At the SCAN0 level, Cu2SiSe2S in Cmc21, orthorhombic (remark: doubtful: it includes the strain energy of another functional's geometry) shows an E_mix (ref. Cu2SiS3 and Cu2SiSe3, both Cmc21) of 15.18 meV atom⁻¹.